Within r2SCAN+rVV10//rev-vdW-DF2, the reaction MoO2Br2 (gas) + 8/3 SiH3CH3 (gas) → MoSi2 (solid) + 2/3 SiBr3CH3 (gas) + 2 CO (gas) + 7 H2 (gas) (remark: this method missed its lab check, putting depositions too far uphill) is found to have a ΔE_rxn (electronic) of 2.51 eV, a reaction free energy at 200 °C with each gas at 1 bar of -1.40 eV, a reaction free energy at 300 °C with each gas at 1 bar of -2.05 eV and a reaction free energy at 400 °C with each gas at 1 bar of -2.72 eV. Within LAK on r2SCAN geometries, F-43m CdTe containing 4.5×10²⁰ cm⁻³ of Cu_Cd defects (3.12% of Cd sites) (periodically repeated neutral impurity, at the pure host's r2SCAN+rVV10 lattice constants, SOC not included) (remark: not checked against measurements) is found to have a spectral weight of the unfolded band at the Fermi surface of 68 %, a site-projected band weight on Cu (Fermi surface) of 20 % and a contribution of the replaced host atom to the band at the Fermi surface before doping of 0.5 %. Within r2SCAN+rVV10, Pca2₁ Hf0.5Zr0.5O2 with 12.5% Ti on the cation sites ((111) layer biaxially strained by -2%, one Hf14Zr14Ti4O64 quasirandom cell, no configurational averaging) (remark: not checked against measurements) is found to have a mean static dielectric constant at fixed strain of 25.0, an out-of-plane static relative permittivity of the film, strain-clamped of 26.6, an average high-frequency dielectric constant ε∞ of 5.17, a static relative permittivity εr along the long axis a at constant strain of 21.8, an εb at fixed strain (static) of 26.5 and a static dielectric constant parallel to the polarization axis c at constant strain of 26.7. Within r2SCAN on HSE06 geometries, Mo on Zr's site in monoclinic ZrO2 (space group P21/c) (charge -1, spin 3/2, about C1 symmetry, nucleus: O with 2 Zr at 2.04 to 2.12 Å and 1 Mo at 2.12 Å, 2.12 Å from the atom with the most spin) (remark: in a test radical the isotropic part was over 25% off the all-electron value) is found to have an isotropic hyperfine interaction with the oxygen-17 nucleus of -0.51 MHz and an axial component of the ¹⁷O hyperfine tensor, (A∥ − A_iso)/2 of 1.07 MHz. An F atom (in C4F5; bonded to C; F-C 1.31 Å; one of 2 alike) of reacted hexafluorobutadiene (split into C4F5 (on N) and F (on Si)) on non-crystalline Si3N4 functionalized with NH2 at 4.3 groups/nm² and NH at 4.3 groups/nm² (at a coverage of 0.86/nm²) was studied in r2SCAN ΔSCF on r2SCAN+rVV10 geometries (remark: not checked against measurements; one small patch, and a learned potential made the glass; the surface is metastable, as it has a lower form; other products may be lower), where its F 1s CLS relative to the F atom bonded to C in gas-phase C4F6, d(F–C) 1.31 Å equals -2.26 eV, its initial-state part of the F 1s shift (relative to F bonded to C in gaseous C4F6, F-C 1.31 Å) equals -1.26 eV and its final-state (screening) part of the F 1s shift (relative to F bonded to C in gaseous C4F6, F-C 1.31 Å) equals -1.00 eV. Within r²SCAN, an O atom (bonded to 2 Ga and 1 Zn at 1.83 to 2.03 Å) in gallium zinc oxide (amorphous, 2 Ga per 1 Zn) (sample 4, generated by quenching, no defect introduced) (remark: such values missed their lab check; a learned potential made the glass; the sign means little, as η is near 1) is found to have a ¹⁷O quadrupolar coupling constant C_Q of 3.87 MHz and an asymmetry parameter η of the electric field gradient tensor of 0.97. An In atom (bonded to 5 O at 2.06 to 2.30 Å) in indium zinc oxide (amorphous, 1 In per 3 Zn) (sample 5, generated by quenching, no defect introduced) was studied in HSE06 on r2SCAN geometries (remark: such values missed their lab check, which had only other elements; a learned potential made the glass), where its C_Q(¹¹⁵In) equals -272 MHz. the formation of [Co(SO4)2(H2O)4]⁻ and H2O from aqueous [Co(SO4)(H2O)5]⁺ and SO4²⁻ (ligand, in any protonation state: sulfate) was studied in LC-ωPBE-D3(BJ)/SMD//B3LYP-D4 with no outer waters (remark: the same calculation in ωB97M-V/SMD missed its lab check; the method's mean absolute error on like measurements is 10.4 log units), where its binding constant expressed as log10 K at 25 °C equals 15.4. A Zr atom (in C6H18N3Zr; bonded to 3 N, and to 4 O of the surface) of the adsorbed product of the step O-H* + Zr(NMe2)4 → O-Zr(NMe2)3* + HNMe2 on β-phase Ga2O3 (010) facet with a hydroxyl layer of 5.8 terminally bound and 5.8 bridge-bonded OH per nm² (at a coverage of 0.73/nm²) was studied in HSE06 ΔSCF on r2SCAN+rVV10 geometries (remark: its lab check passed, but had no case like this; its calibration, in a metal, may not carry over; the product may have lower forms; less sure for a transition metal in a compound), where its Zr 3d5/2 core ionization energy (relative to the vacuum level of the surface with no adsorbate, calibrated using one experimental peak) equals 185.69 eV. Within GGA-PBEsol, diffusion of S along the (11-24)[1-100] symmetric tilt GB in hcp Ru (remark: the same calculation in r2SCAN missed its lab check) is found to have an activation energy for diffusion along [1-100] (including any defect formation energy) of 2.18 eV and an activation energy for diffusion along [22-4-3] (including any defect formation energy) of 2.16 eV. zinc substituting for aluminum near the interface of amorphous Al2O3 on amorphous In3GaZn2O8 (layer: amorphous Al2O3, distance from interface 2: 0.7 Å, bonded atoms: 5 O) was studied in TASK (remark: one site in one model; shallow levels aren't counted), where its stable charge state across the a-In3GaZn2O8 band gap equals -1 e. An H atom (of a hydroxyl; nearest O at 0.972 and 2.38 Å; its O has In at 2.19 Å (which has 6 O), In at 2.39 Å (6 O), In at 2.42 Å (6 O)) at interstitial H (charge -1; as a hydroxyl; nearest metals In at 2.5 Å, In at 2.6 Å, In at 2.7 Å, In at 2.7 Å and In at 3.0 Å) in a-InGaZnO (In:Ga:Zn = 10:1:1) was studied in r²SCAN (remark: such values missed their lab check, which had only other elements; a learned potential made the glass; it may ionize in a larger cell; metals trap two of the electrons, and in HSE06 such forms are almost never as stable as charge +1; includes a lasting rearrangement of the glass), where its ²H quadrupolar coupling constant (C_Q) equals 0.284 MHz and its asymmetry parameter η of the electric field gradient tensor equals 0.05. Within HSE, zirconium on the aluminum site next to magnesium on the aluminum site in AlN (charge +1, spin 1/2, about Cs symmetry, nucleus: Al with 4 N at 1.89 to 1.90 Å, 2.85 Å from the atom with the most spin) (remark: rough, as it's sensitive to the k-mesh; the isotropic part lacks core polarization) is found to have a smallest-magnitude principal value of the ²⁷Al hyperfine tensor of 8.56 MHz, a ²⁷Al principal hyperfine constant Aii (middle in magnitude) of 8.56 MHz and a ²⁷Al principal hyperfine constant Aii (largest in magnitude) of 9.89 MHz. The reaction SiH2Cl2 → SiH2Cl* + Cl* (dissociative adsorption) on uncovered TiN(100) surface (slab model with a 1.16 nm² lateral cell) was studied in RPBE//r2SCAN+rVV10 (remark: r2SCAN+rVV10 missed its lab check on barriers; its electronic state is in doubt), where its Ea from the adsorbed state equals 0.26 eV, its saddle-point energy relative to the separated reactants equals -0.01 eV and its reverse activation barrier Ea(rev) equals 0.30 eV. An O atom (bonded to W, and to Rh of the surface) of intact adsorbed WOCl4 on adsorbate-free Rh(111) (at a coverage of 1.01/nm²) was studied in PBEsol ΔSCF on r2SCAN+rVV10 geometries (remark: its lab check passed, but had no case like this; partly dissociated, with a bond stretched by over 18%; at best metastable, as a reacted form is lower), where its O 1s binding energy (referenced to the Fermi level, calibrated to one measured line) equals 530.71 eV. Nitrogen on the carbon site next to nitrogen on the carbon site in 4H-SiC (energetically preferred configuration in each charge state) was studied in HSE (remark: the pair may not be bound; its two charges lie on unlike sites or axes; one charge is only metastable; not checked against measurements), where its (+1/0) defect level above the top of the valence band equals 2.76 eV, its pressure coefficient of the (+1/0) charge transition level with respect to the valence band edge equals 24 meV/GPa and its pressure coefficient of the depth of the (+1/0) charge transition level below the conduction band edge equals -22 meV/GPa. An O atom (bonded to 3 In and 1 Ga; 3.01 Å from the defect) at two interstitial H from a split H2 (charge 0; as one H on metal and a hydroxyl; the metals nearest to either H are In at 1.7 Å, Ga at 2.5 Å, In at 2.7 Å, In at 2.8 Å and In at 3.0 Å) in indium gallium oxide (amorphous, 2 In per 1 Ga) was studied in HSE06 on r2SCAN geometries (remark: such values missed their lab check; a learned potential made the glass), where its ¹⁷O quadrupolar coupling constant C_Q equals 2.46 MHz. A surface O atom (bonded to H and Si, and to Zr of the adsorbate; level with the adsorbate-free surface's top heavy atom) beside the adsorbed product of the step O-Zr(NEtMe)3* + NH3 → O-Zr(NH2)(NEtMe)2* + HNEtMe (earlier: Zr(NEtMe)4 binds at O-H and loses NEtMe as HNEtMe) on α-cristobalite SiO2(101) with 4.9 Q³ silanols/nm² (at a coverage of 0.61/nm²) was studied in r2SCAN ΔSCF on r2SCAN+rVV10 geometries (remark: its lab check passed, but had no case like this; the product may have lower forms), where its O 1s core ionization energy (relative to the vacuum level of the surface with no adsorbate, calibrated using one experimental peak) equals 538.97 eV, its O 1s BE shift from the substrate signal equals 1.00 eV, its ΔBE_initial(O 1s) vs. substrate peak equals 0.83 eV and its O 1s final-state shift vs. the substrate line equals 0.17 eV. The etch step *Al + *OH + HCl(g) + H2O(g) → *Al-Cl + H2O(g) + H2O(g) (HCl turning OH into H2O, with H2O as the proton's relay) on alpha-Al2O3(0001) bearing 5.1 terminal OH/nm² and 5.1 bridging OH/nm² (simulation box with 1.37 nm² in-plane area) was studied in HSE06-D3(BJ)//r2SCAN+rVV10 (remark: not checked against measurements; a higher saddle may lie on the way; the saddle covers only a later part of the step; the saddle covers only part of the step), where its transition-state energy relative to the adsorbed products equals 0.26 eV. Within RPBE//rev-vdW-DF2, the surface reaction HI(ads) + Cl(ads) → HCl(ads) + I(ads) on Ir(111) bearing 7.8 preadsorbed Cl per nm² (slab area 1.03 × 10⁻¹⁴ cm² per cell) (remark: the layer rearranges into a higher form than its reference, and a lower one may exist; the barrier may be too high, as the path starts above the reactants' lowest state; the search may have missed a lower arrangement of the layer) is found to have an activation barrier with respect to the separately adsorbed reactants of 1.11 eV and a reverse activation barrier from the separately adsorbed products of 2.39 eV. Within GGA-PBEsol, the band of the scissor of CH2 bonded to Al and C (2 modes per cell) at the reacting site after the step O-H* + AlEt3 → O-AlEt2* + C2H6 on hydroxylated (-111) face of monoclinic-phase HfO2 with singly coordinated OH at 2.3 nm⁻² and bridging OH at 2.3 nm⁻² (computational cell 1.3 nm² in area) (remark: not checked against measurements; the product may have lower forms) is found to have an out-of-plane IR intensity per cell of 6.0 km/mol. Yttrium on the lanthanum site next to yttrium on the lanthanum site in hexagonal La2O3 (charge +1, spin 1/2, about Cs symmetry, nucleus: La with 7 O at 2.31 to 3.07 Å, 3.07 Å from the atom with the most spin, mean of 2 alike) was studied in PBEsol on HSE06 geometries (remark: the isotropic part lacks core polarization), where its isotropic hyperfine constant a_iso of ¹³⁹La equals -6.00 MHz and its ¹³⁹La dipolar hyperfine term A_dip (A∥ = A_iso + 2A_dip) equals 3.93 MHz. Within PBE0-D3(BJ) on r2SCAN+rVV10 geometries, the reaction Ge-O + HBr → Ge-Br + H-O of one molecule with one Ge-O bond in amorphous phase of GeO2 (at the bond giving the lowest saddle point located) (remark: barely checked against measurements; a learned potential made the glass; probably about 0.2 eV too low, to judge by coupled cluster on molecules; the attacked bond doesn't fully break; a higher saddle may lie on the way) is found to have a barrier height from the molecule's lowest-energy configuration adjacent to the bond of 0.21 eV. Zn5 cluster on Cu(100) (no reaction with the surface) was studied in GGA-PBEsol (remark: the same calculation in r2SCAN+rVV10 missed its lab check; a larger cell may hold a lower, longer shape), where its ΔE(upright or heaped − flat-lying) equals 0.63 eV. Within DD-PBE0 on HSE06 geometries, B on Si's site next to interstitial Ni in diamond cubic Si (space group Fd-3m) (charge 0, spin 1/2, about Cs symmetry, nucleus: Si with 4 Si at 2.36 to 2.44 Å and 1 Ni at 2.44 Å, 2.44 Å from the atom with the most spin, mean of 2 alike) (remark: another electronic state than HSE06's) is found to have a spin density integrated over the atom's Voronoi cell of 0.032 electrons. CH3NCH2* on Al-terminated Ni2Al3(10-11) was studied in RPBE//rev-vdW-DF2 (remark: the same calculation in rev-vdW-DF2 missed its lab check on binding energies), where its Gibbs free energy change on adsorption (harmonic) at 200 °C and 10 Pa equals -0.39 eV, its Gibbs free energy change on adsorption (harmonic) at 300 °C and 10 Pa equals -0.12 eV and its Gibbs free energy change on adsorption (harmonic) at 400 °C and 10 Pa equals 0.16 eV. Within B2GP-PLYP-D3(BJ)//ωB97X-D3(BJ), the gas-phase dissociation MgCp2(NH3) → MgCp2 + NH3 (remark: not checked against measurements) is found to have a bond strength (BDE, 0 K) of 0.35 eV. the reaction Si3H8* → SiH3SiH2* + SiH3* on Si-terminated CoSi2(111) precovered with 9.0 Cl per nm² (1.12 nm² cell) was studied in rev-vdW-DF2 (remark: this method missed its lab check on clean surfaces' barriers; the surface itself rearranges; may include a further rebuilding of the surface; only an estimate, as no saddle converged), where its activation energy (Ea) relative to the adsorbed reactant state equals 2.72 eV and its apparent activation energy relative to the gas-phase reactant equals 2.35 eV. A manganese interstitial in ordered Hf0.5Zr0.5O2 (space group P-1, #2) (alloy with ordered site occupancies) was studied in r²SCAN, where its nearest-neighbour Mn–O distance, charge state +4 equals 1.83 Å, its nearest-neighbour Mn–O distance, charge state +3 equals 1.85 Å, its nearest-neighbour Mn–O distance, charge state 0 equals 1.93 Å, its nearest-neighbour Mn–O distance, charge state -1 equals 1.92 Å and its nearest-neighbour Mn–O distance, charge state -2 equals 1.94 Å. Within r2SCAN molecular dynamics, the recoil ejection of MoBr from the surface of initially clean Mo(110) surface with Br at a coverage of 4.8 × 10¹⁴ cm⁻² (recoil of 9.63 eV along the outward normal given to the entire MoBr group with the ligands it shares with neighbours, 10 Mo–Mo and 2 Br–Mo surface bonds, Mo 2.13 Å beneath the top atom, cell area 0.84 nm², 0 K, one trajectory) is found to have a surface-normal KE of MoBr at 171.67 fs of 1.05 eV, a surface-normal KE of MoBr at 231.67 fs of 0.40 eV and a surface-normal KE of MoBr at 327.67 fs of 0.16 eV. SrTiO3 in the cubic Pm-3m structure with 4.17% of the O atoms replaced by F (2.1×10²¹ cm⁻³) (periodic charge-neutral doping, pristine r2SCAN lattice constants, SOC not included) was studied in r²SCAN (remark: not checked against measurements; forms that distort the whole host were lower), where its Fermi velocity relative to that of the undoped band, corrected for supercell zone folding equals 0.90, its spectral weight of the unfolded band at the Fermi surface equals 97 %, its site-projected band weight on F (Fermi surface) equals 0.1 % and its contribution of the replaced host atom to the band at the Fermi surface before doping equals 0.1 %. Within LAK on r2SCAN geometries, an O atom (bonded to 1 In, 1 Ga and 2 Zn; 3.76 Å from the defect) at interstitial H (charge -1; as a hydroxyl; nearest metals Zn at 2.3 Å, In at 2.5 Å, Ga at 2.8 Å, In at 3.0 Å and Zn at 3.2 Å) in a-InGaZnO (In:Ga:Zn = 5:1:6) (remark: such values missed their lab check; a learned potential made the glass; it may ionize in a larger cell; metals trap two of the electrons, and in HSE06 such forms are almost never as stable as charge +1; includes a lasting rearrangement of the glass; the sign means little, as η is near 1) is found to have a ¹⁷O quadrupolar coupling constant C_Q of -1.94 MHz.